DFT results

Q: What does LAK on r²SCAN geometries give for an O atom (bonded to 2 In and 1 Zn at 2.00 to 2.05 Å) in low-density amorphous InGaZnO4 (5.24 g/cm³) (quenched structure 2, no defects) (remark: such values missed their lab check; a learned potential made the glass)?
A: The ¹⁷O QCC (C_Q) is 4.35 MHz.